Calculated properties

trigonal Nb2SSe3 in No. 156 by GFN1-xTB (tight binding) => wavenumber of the lowest-lying optical phonon at the Brillouin zone centre (negative if imaginary) -38.19 1/cm
monoclinic CCl3F3Si in No. 12, at 1 GPa by HSE06+D3 => wavenumber of the lowest-lying optical phonon at the Brillouin zone centre (negative if imaginary) 30.57 1/cm
rhombohedral Ag2HfSeO6 in No. 146 by SevenNet-l3i5 (machine-learned potential) => wavenumber of the lowest-lying optical phonon at the Brillouin zone centre (negative if imaginary) 66.15 1/cm
hexagonal TaRu2 in No. 181 by PBEsol => wavenumber of the lowest-lying optical phonon at the Brillouin zone centre (negative if imaginary) -77.19 1/cm
tetragonal FeAl4 in No. 87 by PET-OMat-S (machine-learned potential) => wavenumber of the lowest-lying optical phonon at the Brillouin zone centre (negative if imaginary) 188.3 1/cm
tetragonal Fe2Ru9Cu in No. 123 by PET-OMat-S (machine-learned potential) => wavenumber of the lowest-lying optical phonon at the Brillouin zone centre (negative if imaginary) 94.35 1/cm
tetragonal YGa2Sb in No. 123 by SevenNet-l3i5 (machine-learned potential) => wavenumber of the lowest-lying optical phonon at the Brillouin zone centre (negative if imaginary) 46.20 1/cm
PbGe9 in I-4m2 by MACE-MPA-0 (machine-learned potential) => wavenumber of the lowest-lying optical phonon at the Brillouin zone centre (negative if imaginary) 41.52 1/cm
HfZr4N4 in I4/m by PET-OMat-S (machine-learned potential) => wavenumber of the lowest-lying optical phonon at the Brillouin zone centre (negative if imaginary) 129.9 1/cm
tetragonal NiSn2 in No. 140 by MACE-MPA-0 (machine-learned potential) => wavenumber of the lowest-lying optical phonon at the Brillouin zone centre (negative if imaginary) 90.53 1/cm
La4AlSiNO8 in P21/c by HSE06 => wavenumber of the lowest-lying optical phonon at the Brillouin zone centre (negative if imaginary) 66.96 1/cm
tetragonal TiNb4Mo5 in No. 123 by PET-OMat-S (machine-learned potential) => wavenumber of the lowest-lying optical phonon at the Brillouin zone centre (negative if imaginary) 33.92 1/cm
tetragonal ScAuHg in No. 123 by PET-OMAD-S (machine-learned potential) => wavenumber of the lowest-lying optical phonon at the Brillouin zone centre (negative if imaginary) 52.79 1/cm
orthorhombic Sr4Pd3Sn in No. 25 by PET-OMat-S (machine-learned potential) => wavenumber of the lowest-lying optical phonon at the Brillouin zone centre (negative if imaginary) 36.91 1/cm
rhombohedral Al5N3As2 in No. 160 by PET-OMat-S (machine-learned potential) => wavenumber of the lowest-lying optical phonon at the Brillouin zone centre (negative if imaginary) 22.73 1/cm
Ge2CdBr6 in P-31m by LDA => wavenumber of the lowest-lying optical phonon at the Brillouin zone centre (negative if imaginary) 24.66 1/cm
rhombohedral Ag3NbSeTe3 in No. 160 by r2SCAN => wavenumber of the lowest-lying optical phonon at the Brillouin zone centre (negative if imaginary) 41.60 1/cm
monoclinic CsAgCdS2 in No. 13 by PET-OMAD-S (machine-learned potential) => wavenumber of the lowest-lying optical phonon at the Brillouin zone centre (negative if imaginary) 30.07 1/cm
cubic WCo4Pt in No. 216 by HSE06 (remark: doubtful: the run may have ended in a false, metastable or unconverged electronic or spin state) => wavenumber of the lowest-lying optical phonon at the Brillouin zone centre (negative if imaginary) -184.7 1/cm
cubic PtCuGaMg in No. 216 by MACE-MPA-0 (machine-learned potential) => wavenumber of the lowest-lying optical phonon at the Brillouin zone centre (negative if imaginary) 85.06 1/cm
monoclinic C3H5N3O4 in No. 9, at 6 GPa by PET-MAD-S 1.6+D3(BJ) (machine-learned potential) => wavenumber of the lowest-lying optical phonon at the Brillouin zone centre (negative if imaginary) 82.90 1/cm
trigonal TlNiInF6 in No. 149 by CHGNet 0.3.0 (machine-learned potential) => wavenumber of the lowest-lying optical phonon at the Brillouin zone centre (negative if imaginary) 23.21 1/cm
Ti3MoSi4 in Pm by SevenNet-l3i5 (machine-learned potential) => wavenumber of the lowest-lying optical phonon at the Brillouin zone centre (negative if imaginary) 140.8 1/cm
hexagonal TiAgAl in No. 194 by HSE06 => wavenumber of the lowest-lying optical phonon at the Brillouin zone centre (negative if imaginary) 81.71 1/cm
tetragonal Ba2Cd2AsSbF2 in No. 99 by PBEsol => wavenumber of the lowest-lying optical phonon at the Brillouin zone centre (negative if imaginary) 57.55 1/cm
tetragonal UNiSn5 in No. 123 by PBEsol => wavenumber of the lowest-lying optical phonon at the Brillouin zone centre (negative if imaginary) 53.25 1/cm
cubic ZrFe2Ge in No. 225 by SevenNet-0 (machine-learned potential) => wavenumber of the lowest-lying optical phonon at the Brillouin zone centre (negative if imaginary) 142.5 1/cm
monoclinic Si in No. 12, +3.6% isotropic strain within the (010) plane by PET-MAD-S 1.6 (machine-learned potential) => wavenumber of the lowest-lying optical phonon at the Brillouin zone centre (negative if imaginary) 127.6 1/cm
tetragonal TaVCo4Mo2 in No. 115 by PET-OMat-S (machine-learned potential) => wavenumber of the lowest-lying optical phonon at the Brillouin zone centre (negative if imaginary) 55.25 1/cm
Pb3Hg3S2Se4 in Cm by SevenNet-l3i5 (machine-learned potential) => wavenumber of the lowest-lying optical phonon at the Brillouin zone centre (negative if imaginary) 15.96 1/cm
gamma-TiAl in P4/mmm, +2.25% uniaxial strain along [110] by MACE-MPA-0 (machine-learned potential) => wavenumber of the lowest-lying optical phonon at the Brillouin zone centre (negative if imaginary) 220.5 1/cm
Ga5Sb2AsS3 in Pmm2 by PBEsol => wavenumber of the lowest-lying optical phonon at the Brillouin zone centre (negative if imaginary) 40.08 1/cm